ZrHf2S3Se3 (P3m1), lattice parameters set to ZrPt2S3Se3 values by r²SCAN+D3(BJ) (remark: without LO-TO splitting) → maximum zone-center phonon frequency (no LO-TO splitting) 352 cm^-1